First-principles data

r2SCAN predicts that Cr3Nb3Si2 in R32 has a N(E) within ~0.2 eV of E_F of 0.478 states/eV per atom.

PET-OMat-S (machine-learned potential) predicts that YScAlN3 in Amm2 has a mean atomic volume of 12.1 A^3/atom.

optB88-vdW gives CdI2-type magnesium iodide in P-3m1 (biaxially strained by +1.6% in the (0001) plane, cell otherwise fixed) a lowest Γ-point phonon frequency excluding acoustic modes (imaginary reported as negative) of 65.77 cm-1.

PBEsol gives Pd2Si in P63/mmc (at 4.5 GPa) a N(E) within ~0.2 eV of E_F of 0.444 states/eV per atom.

EAM (force field) predicts that W4Mo3 in Fmmm has a K_0 of 295 GPa.

PBEsol gives B2 IrAl in Pm-3m (at 3 GPa) a mean atomic volume of 13.2 A^3/atom.

PBEsol predicts that MoSi2 (molybdenum disilicide) in P6/mmm has a crystal density of 6.171 g/cm^3, a mean nearest-neighbour distance of 2.507 Å, a unit cell dimension a of 4.289 Å, a c-axis length of 2.570 Å and a minimum nearest-neighbour distance for Mo of 2.570 Å. Experimentally, MoSi2 (C11b, I4/mmm) has a density of 6.21 g/cm³.

HSE06 predicts that Au2Ga2SSe3 in P3m1 has a theoretical electronic band gap of 0.00 eV.

LDA gives ordered GaP0.75As0.25 in Amm2 a crystal density of 4.596 g/cm^3, a mean nearest-neighbour distance of 2.344 Å, a unit cell dimension a of 3.849 Å, a cell length b of 7.700 Å, a c-axis length of 10.89 Å and a mean Ga-site bond distance (CN = 4) of 2.358 Å.

PBE predicts that GaAl2P3 in Cc (+2.4% biaxial strain parallel to (010)) (remark: doubtful) has a m_e* of 0.35 m_0.

MACE-MPA-0 (machine-learned potential) predicts that ordered Ta0.25Nb0.75N in R-3m (1.5 GPa) has a mean atomic volume of 11.0 A^3/atom.

LDA predicts that Al2NP in P3m1 (-1% biaxial strain parallel to (0001)) has a total energy per atom referenced to zero strain of 2.133 meV per atom and a mean in-plane normal stress in the tension-positive convention of -2.441 GPa.

PBE predicts that InAlAsP in Pmm2 (remark: doubtful: it includes the strain energy of another functional's geometry) has a formation energy from the elements of -0.38 eV per atom.

PBE predicts that LaFeAl2O6 in R32 (keeping the LaLuAl2O6 lattice) (remark: doubtful) has a theoretical electronic band gap of 0.61 eV.

PBEsol+D3 predicts that InGaAl2N4 in P3m1 (+1% [1-100] uniaxial strain) has a hole effective mass (harmonic mean over directions) of 0.665 m_0.

LAK gives moschelite (mercurous iodide) in I4/mmm (-0.75% [100] uniaxial strain) a m_e* of 0.21 m_0.